Q: What does TASK give for interstitial O near the interface of SiO2 on the polar faces of 4H-SiC (0.3 Å into the 4H-SiC from interface 1, the Si face, (0001), of 4H-SiC against SiO2, bonded to 1 C + 1 Si at charge 0, bonded to 4 Si at charge -2) (remark: one site in one model; shallow levels aren't counted)?
A: The stable charge state across the 4H-SiC band gap is 0.00 e.